Computed values

r²SCAN gives MgMn3C4 (magnesium manganese carbide) (P-43m) a density of 4.27 g/cm³, an energy above competing phases of 559 meV/atom, a cohesive energy of 4.72 eV/atom and a states at Fermi level of 0.33 per eV per atom.